DFT results

According to HISS, a (010)-oriented surface of MoTa₂Zr₂C₅ (Imm2) (4.5-Å-thick slab) (remark: doubtful) has a density of states within about 0.2 eV of the Fermi level of 0.200 states/eV per atom. According to DFT-r2SCAN, a zirconium atom occupying a hafnium lattice site (Zr_{Hf}) in CuHf₄Si (P4/mcc) (1-in-16 replacement) has a density of states within about 0.4 eV of the Fermi level of 0.898 states/eV per atom. According to DFT-PBEsol, NiPt₃Zr₂Si₄ (P4̄m2) has a density of states within about 0.4 eV of the Fermi level of 0.400 states/eV per atom. According to DFT-PBEsol, neutral molybdenum on the tantalum site (Mo_{Ta}) (site 2 of 2) in a sheet of Mo₃Ta₂S₁₀ (supercell of 30 atoms) (remark: doubtful: it relaxed to a cell whose proportions differ from the given one's by over 8%) has a work function of 5.90 eV.